Computed values

Al2V3TiC2 (P3m1), neutral Al_V (site 1 of 3), 32-atom supercell, referenced to the pure elements
functional: revPBE
remark: doubtful: it includes the strain energy of another functional's geometry
E_form: 1.74 eV

2H-CrSe2, neutral Vac_Cr, Se-rich chemical potentials, 24 atoms per supercell, biaxial ε∥ = +1% in (0001)
functional: SevenNet-0 (machine-learned potential)
remark: doubtful: it includes the strain energy of another functional's geometry
E_form: 1.26 eV

InGaZnO4 (R3m), neutral In vacancy, 28-atom cell, from the pure elements
functional: PBE+D3
remark: doubtful: it includes the strain energy of another functional's geometry
E_form: 8.80 eV

NbTa5N6 (Pm), neutral Nb_Ta (site 3 of 5), 24-atom supercell, referenced to the pure elements
functional: DFT (r2SCAN)
E_form: 0.00 eV

WMo4C5 (Amm2), neutral C vacancy (site 1 of 3), 30-atom cell, from the pure elements
functional: DFT-PBEsol
E_form: 2.45 eV

Ti7WN8 (P-3m1), neutral O_i, 32-atom supercell, referenced to the pure elements
functional: DFT-PBEsol
E_form: 1.35 eV

alpha-Ge3N4, neutral Vac_Ge (site 2 of 2), 28-atom cell, N-rich growth conditions
functional: DFT-PBEsol
remark: doubtful: it includes the strain energy of another functional's geometry
E_form: 9.24 eV

ordered In0.5Al1.5O3 (R3), neutral Vac_Al (site 1 of 3), 40-atom supercell, referenced to the pure elements
functional: DFT-PBE
E_form: 11.21 eV

NbO (Pm-3m), neutral Vac_O, 24-atom cell, O-rich growth conditions
functional: MACE-MPA-0 (machine-learned potential)
E_form: 5.85 eV

Sn2GeSiO8 (C2/m), neutral Ge_Sn, 36-atom supercell, referenced to the pure elements
functional: DFT (r2SCAN)
E_form: 0.02 eV

TiZr2HfO8 (I-42m), neutral Vac_Zr, 24-atom supercell, referenced to the pure elements
functional: DFT (r2SCAN)
E_form: 17.58 eV

Si2AsP, neutral P-on-As antisite (site 2 of 3) in a sheet, 36-atom cell, from the pure elements
functional: PET-OMat-S (machine-learned potential)
E_form: -0.21 eV

alpha-Ga2O3, neutral Vac_Ga, 40-atom cell, Ga-rich growth conditions
functional: MACE-MPA-0 (machine-learned potential)
E_form: 9.04 eV

Ni3PSn2Cl (R3m), neutral Vac_Sn (7-fold site), 28-atom supercell, referenced to the pure elements
functional: PET-OMat-S (machine-learned potential)
E_form: 1.20 eV

ordered MoSe1.25S0.75 (Cm), neutral Vac_Se (site 5 of 5), 24-atom supercell, referenced to the pure elements
functional: PET-OMat-S (machine-learned potential)
remark: doubtful: it includes the strain energy of another functional's geometry
E_form: 2.71 eV

Sn2ZnMgO6 (R3), neutral Mg_Zn, 40-atom supercell, referenced to the pure elements
functional: DFT (LDA)
remark: doubtful: it includes the strain energy of another functional's geometry
E_form: -2.69 eV

TiZrHf2O8 (P-42m), neutral Ti_i, 24-atom supercell, referenced to the pure elements
functional: revTPSS
remark: doubtful: it includes the strain energy of another functional's geometry
E_form: 1.33 eV

PbZnPdRu (P4mm), neutral Pd_Zn, 32-atom supercell, referenced to the pure elements
functional: DFT (r2SCAN)
remark: doubtful: it includes the strain energy of another functional's geometry
E_form: 0.77 eV

AlInO3 (R3m), neutral Vac_In, 35-atom supercell, referenced to the pure elements
functional: DFT-PBE
E_form: 7.51 eV

AlGaInAs3 (Pm), neutral Al_Ga (site 1 of 2), 24-atom supercell, referenced to the pure elements
functional: MACE-MPA-0 (machine-learned potential)
E_form: -0.25 eV

YScN2 (Pmmn), neutral O interstitial, 32-atom cell, from the pure elements
functional: DFT (r2SCAN)
E_form: 0.07 eV

CdZn2O3 (Cmc21), neutral O vacancy (site 2 of 3), 24-atom cell, from the pure elements
functional: r2SCAN+D4
remark: doubtful: it includes the strain energy of another functional's geometry
E_form: 3.42 eV

TiVCN (R3m), neutral H_i, 28-atom supercell, referenced to the pure elements
functional: SevenNet-l3i5 (machine-learned potential)
E_form: 1.31 eV

WMoSe3Te (P3m1), neutral Te-on-Se antisite (site 3 of 3), 24-atom cell, from the pure elements
functional: PET-MAD-S 1.6+D3(BJ) (machine-learned potential)
E_form: 0.73 eV